Calculated properties

HSE06 ΔSCF on r2SCAN geometries gives the O atom (of those within 4 Å) whose 1s level changes most at interstitial H (charge -1) in amorphous In-Ga-Zn oxide (In:Ga:Zn = 1:4:1) (remark: not checked against measurements; a learned potential made the glass; some sites include a lasting rearrangement of the glass; most sites probably have a lower form) an O 1s XPS BE shift variability between sites (1 SD, n = 32) of 0.41 eV. r2SCAN ΔSCF gives a hydroxyl's O at an O vacancy holding two H (charge +2) in In-Ga-O in the amorphous phase (In:Ga at. ratio 2:1) (remark: a learned potential made the glass; some sites include a lasting rearrangement of the glass) an O 1s XPS BE shift variability between sites (1 SD, n = 8) of 0.39 eV. r2SCAN ΔSCF gives the O atom (of those within 4 Å) whose 1s level changes most at an O vacancy (charge +2) in amorphous In2O3 (a-In2O3) (remark: not checked against measurements; a learned potential made the glass; some sites aren't minima in HSE06; some sites include a lasting rearrangement of the glass) an O 1s XPS BE shift variability between sites (1 SD, n = 29) of 0.38 eV. HSE06 ΔSCF on r2SCAN geometries predicts that a hydroxyl's O at interstitial H (charge +1) in Ga-Zn-O in the amorphous phase (Ga:Zn at. ratio 1:2) (remark: a learned potential made the glass; most sites include a lasting rearrangement of the glass) has an O 1s XPS BE shift variability between sites (1 SD, n = 27) of 0.49 eV. LAK ΔSCF on r2SCAN geometries predicts that a hydroxyl's O at an O vacancy holding two H (charge +2) in amorphous In-Zn oxide (In:Zn = 1:2) (remark: a learned potential made the glass) has an O 1s XPS BE shift variability between sites (1 SD, n = 7) of 0.39 eV. HSE06 ΔSCF on r2SCAN geometries predicts that a hydroxyl's O at interstitial H (charge +1) in In-Ga-O in the amorphous phase (In:Ga at. ratio 1:2) (remark: a learned potential made the glass; some sites aren't minima in HSE06; some sites include a lasting rearrangement of the glass) has an O 1s XPS BE shift variability between sites (1 SD, n = 32) of 0.42 eV. r2SCAN ΔSCF gives a hydroxyl's O at an O vacancy holding two H (charge +2) in amorphous In-Ga-Zn oxide (In:Ga:Zn = 1:1:2) (remark: a learned potential made the glass; some sites include a lasting rearrangement of the glass) an O 1s XPS BE shift variability between sites (1 SD, n = 8) of 0.32 eV. LAK ΔSCF on r2SCAN geometries gives a hydroxyl's O at interstitial H (charge +1) in Ga-Zn-O in the amorphous phase (Ga:Zn at. ratio 5:1) (remark: a learned potential made the glass; some sites include a lasting rearrangement of the glass) an O 1s XPS BE shift variability between sites (1 SD, n = 33) of 0.43 eV. LAK ΔSCF on r2SCAN geometries gives a hydroxyl's O at interstitial H (charge +1) in amorphous In-Ga oxide (In:Ga = 1:5) (remark: a learned potential made the glass; some sites include a lasting rearrangement of the glass) an O 1s XPS BE shift variability between sites (1 SD, n = 32) of 0.41 eV. LAK ΔSCF on r2SCAN geometries predicts that the O atom (of those within 4 Å) whose 1s level changes most at interstitial H (charge -1) in amorphous In-Zn oxide (In:Zn = 1:5) (remark: not checked against measurements; a learned potential made the glass; some sites aren't minima in HSE06; some sites include a lasting rearrangement of the glass; most sites probably have a lower form) has an O 1s XPS BE shift variability between sites (1 SD, n = 24) of 0.38 eV. HSE06 ΔSCF on r2SCAN geometries gives a hydroxyl's O at interstitial H (charge +1) in amorphous oxide with a metal composition of In:Ga:Zn = 1:3:6 (remark: a learned potential made the glass; some sites aren't minima in HSE06; some sites include a lasting rearrangement of the glass) an O 1s XPS BE shift variability between sites (1 SD, n = 31) of 0.47 eV.